First-principles data

| Compound | Space group | Case | Method | Remark | Result |
|---|---|---|---|---|---|
| Ga7AlTeSe7 | P3m1 | -0.5% uniaxial strain along [1-100] | HSE06+D3 | - | mean transverse strain ε_trans 0.102 % |
| CdNa2Br4 | Cmmm | [001] axis strained uniaxially by -1.5% | rSCAN | doubtful | hole effective mass (harmonic mean over directions) 1.716 m_0 |
| trirutile VTa2O6 | - | - | mBEEF | not the ground state | largest atomic spin magnetic moment 2.522 μB |
| CuPdV2 | P4/mmm | - | AM05 | - | calculated energy band gap 0.00 eV |
| Co9NbHf2 | R-3m | using the Hf2ZrCo9 cell parameters | r²SCAN | - | ⟨dNN⟩ 2.432 Å; mean Nb-site bond distance (CN = 20) 2.958 Å |
| Ga3Sr3Si2SbO14 | P321 | - | G0W0+BSE | - | ground-state direct-exciton binding energy 1.015 eV; EX (lowest bright state) 5.294 eV; absorption edge at α = 10 μm⁻¹ 5.272 eV; optical reflectivity at a wavelength of 589 nm 7.587 %; refractive index at 589 nm 1.760 |
| CrSnInF6 | P3 | - | rVV10 | without LO-TO splitting | highest optical phonon frequency at Γ 504 1/cm |
| Al4As3Sb | I-42m | - | r²SCAN | - | hole effective mass (harmonic mean over directions) 0.248 m_0; median optical transition energy 4.564 eV; total energy with respect to the P-4m2-ordered phase -1.206 meV/atom |
| SnRh | C2/m | - | PET-MAD-S 1.6 (machine-learned potential) | - | relative energy E_rel (reference: P213 structure) 60.14 meV/atom |
| ZnSn4Se5 | I4 | - | PET-OMat-S (machine-learned potential) | - | atomic volume 26.8 Å³ per atom |
| ScLuH2ClI3 | P3m1 | - | r2SCAN+D3(BJ) | - | calculated direct band gap 2.422 eV |
| Pt7Ta6 | R-3m | - | PET-OMat-S (machine-learned potential) | - | atomic volume 16.9 Å³ per atom |
| Hf2RbCl6 | P-31m | - | PBEsol | - | E_form -1.64 eV/atom |
| Ru3WNb2Ti2 | P4mm | - | rMS-RPBEl | - | E_form -0.42 eV/atom |
| TiRu4Ta3 | I4/mmm | - | r²SCAN | - | density of states within about 0.2 eV of the Fermi energy 0.833 states/eV per atom; G_VRH 95.63 GPa; Hill Young's modulus EH 255.6 GPa; second-order elastic constant C11 382.1 GPa; second-order elastic constant C12 216.0 GPa; second-order elastic constant C13 197.8 GPa |
| BaSrAg2P2 | P-3m1 | - | MS2 | - | atomic volume 24.4 Å³ per atom |